Computed values

| Crystal | Symmetry | Functional | Volume per atom [A^3/atom] |
|---|---|---|---|
| Au12In3Sn | P4/mmm | r2SCAN+rVV10 | 18 |